Simulation summary

## Mg$_{7}$S$_{2}$Se$_{2}$Te$_{3}$ (R3m), -2.25% equibiaxial strain in (11$\bar{2}$0)
HSE06 results
computed band-gap energy: 2.33 eV

## strontium indium selenide Sr$_{2}$In$_{2}$Se$_{5}$ (Ima2)
PBEsol results
hole effective mass m$_{h}$* harmonically averaged over directions: 0.391 m0